Calculated properties

We ran GGA-PBEsol on SnSi3 (P3m1) (+1.5% biaxial strain in the (0001) plane, other dimensions held) and found that its theoretical band gap is 0.00 eV.

We ran r²SCAN on MoWGe4 (Cmmm, No. 65) (under an applied pressure of 9 GPa) and found that its longest distance from Mo to its first shell of neighbours is 2.719 Å and its change in volume is -4.340 %.